Calculated properties

We ran r2SCAN on HSE06 geometries on a S–Ta defect pair (S_{O}–Ta_{Hf}) in monoclinic hafnia (charge -1, spin 1, on the O site with 3 Hf at a mean 2.08 Å, about C1 symmetry, nucleus: Ta with 6 O at 2.14 to 2.24 Å and 1 S at 2.33 Å, part of the defect and with the most spin) and found that its ∫(ρ↑ − ρ↓) dV over the atom's Voronoi cell is 1.186 electrons.
We ran HSE06 on Mo on the Si site (Mo_{Si}) in beta-silicon carbide (3C polytype, charge 0, spin 1, about Td symmetry, nucleus: Si with 4 C at 1.89 Å, 4.36 Å from the atom with the most spin, mean of 6 alike) and found that its ∫(ρ↑ − ρ↓) dV over the atom's Voronoi cell is 0.000 electrons.